[detailed balance with unit sticking on optB88-vdW//rev-vdW-DF2] CH3F adsorbed on Si-terminated hexagonal MoSi2(10-11) (remark: the same calculation in rev-vdW-DF2 missed its lab check on binding energies): log10 of the desorption rate constant in s⁻¹ (200 °C) = 11.5, log10 of the desorption rate constant in s⁻¹ (300 °C) = 11.8, log10 of the desorption rate constant in s⁻¹ (400 °C) = 12.0
[detailed balance with unit sticking on rev-vdW-DF2] AlCl2I adsorbed on Al/Ni-terminated NiAl(110) (remark: this method missed its lab check on binding energies; a pose with a barely broken bond is lower; some starts fell apart, so it may be short-lived): log10 of the desorption rate constant in s⁻¹ (200 °C) = -1.9, log10 of the desorption rate constant in s⁻¹ (300 °C) = 1.3, log10 of the desorption rate constant in s⁻¹ (400 °C) = 3.5
[detailed balance with unit sticking on r2SCAN+rVV10//rev-vdW-DF2] adsorbed SiH₄ on Si-terminated NiSi₂(111) (remark: the same calculation in rev-vdW-DF2 missed its lab check on binding energies): log10 of the desorption rate constant in s⁻¹ (200 °C) = 12.0, log10 of the desorption rate constant in s⁻¹ (300 °C) = 12.2, log10 of the desorption rate constant in s⁻¹ (400 °C) = 12.3
[detailed balance with unit sticking on RPBE//rev-vdW-DF2] O₂ on the mixed aluminum/cobalt-terminated CoAl (110) surface (remark: the same calculation in rev-vdW-DF2 missed its lab check on binding energies; some starts fell apart, so it may be short-lived): log10 of the desorption rate constant in s⁻¹ (200 °C) = 1.9, log10 of the desorption rate constant in s⁻¹ (300 °C) = 4.4, log10 of the desorption rate constant in s⁻¹ (400 °C) = 6.1
[detailed balance with unit sticking on r2SCAN+rVV10//rev-vdW-DF2] SiBr3I adsorbed on Si-terminated C49-TiSi2(021) (axes a < c < b) (remark: the same calculation in rev-vdW-DF2 missed its lab check on binding energies): log10 of the desorption rate constant in s⁻¹ (200 °C) = 12.3, log10 of the desorption rate constant in s⁻¹ (300 °C) = 13.0, log10 of the desorption rate constant in s⁻¹ (400 °C) = 13.5
[detailed balance with unit sticking on rev-vdW-DF2] adsorbed NbI₃ on Si-terminated NbSi₂(101̄2) (remark: this method missed its lab check on binding energies; the surface itself rearranges): log10 of the desorption rate constant in s⁻¹ (200 °C) = -34.5, log10 of the desorption rate constant in s⁻¹ (300 °C) = -25.2, log10 of the desorption rate constant in s⁻¹ (400 °C) = -18.7
[detailed balance with unit sticking on optB88-vdW//rev-vdW-DF2] adsorbed MoCl₄ on Si-terminated Mo₅Si₃(110) (remark: the same calculation in rev-vdW-DF2 missed its lab check on binding energies; a bond is so stretched that an adsorbate may be little more than its pieces; some starts fell apart, so it may be short-lived): log10 of the desorption rate constant in s⁻¹ (200 °C) = -17.5, log10 of the desorption rate constant in s⁻¹ (300 °C) = -11.2, log10 of the desorption rate constant in s⁻¹ (400 °C) = -6.8
[detailed balance with unit sticking on rev-vdW-DF2] MoOCl4 adsorbed on Mo/N-terminated β-Mo2N(001) (remark: this method missed its lab check on binding energies; some starts fell apart, so it may be short-lived): log10 of the desorption rate constant in s⁻¹ (200 °C) = -47.7, log10 of the desorption rate constant in s⁻¹ (300 °C) = -36.2, log10 of the desorption rate constant in s⁻¹ (400 °C) = -28.1
[detailed balance with unit sticking on RPBE//rev-vdW-DF2] CH₂NH adsorbed on the Mo (111) facet (remark: the same calculation in rev-vdW-DF2 missed its lab check on binding energies): log10 of the desorption rate constant in s⁻¹ (200 °C) = 0.8, log10 of the desorption rate constant in s⁻¹ (300 °C) = 3.7, log10 of the desorption rate constant in s⁻¹ (400 °C) = 5.7
[detailed balance with unit sticking on r2SCAN+rVV10//rev-vdW-DF2] SiF₃CH₃ adsorbed on the Ir (111) facet (remark: the same calculation in rev-vdW-DF2 missed its lab check on binding energies): log10 of the desorption rate constant in s⁻¹ (200 °C) = 11.3, log10 of the desorption rate constant in s⁻¹ (300 °C) = 11.9, log10 of the desorption rate constant in s⁻¹ (400 °C) = 12.3
[detailed balance with unit sticking on rev-vdW-DF2] CH₃Cl on the mixed cobalt/silicon-terminated CoSi₂ (110) surface (remark: this method missed its lab check on binding energies): log10 of the desorption rate constant in s⁻¹ (200 °C) = 10.0, log10 of the desorption rate constant in s⁻¹ (300 °C) = 10.8, log10 of the desorption rate constant in s⁻¹ (400 °C) = 11.4
[detailed balance with unit sticking on optB88-vdW//rev-vdW-DF2] adsorbed acacH on Ru(101̄5), Hacac: acetylacetone (enol) (remark: the same calculation in rev-vdW-DF2 missed its lab check on binding energies): log10 of the desorption rate constant in s⁻¹ (200 °C) = -6.7, log10 of the desorption rate constant in s⁻¹ (300 °C) = -2.3, log10 of the desorption rate constant in s⁻¹ (400 °C) = 0.8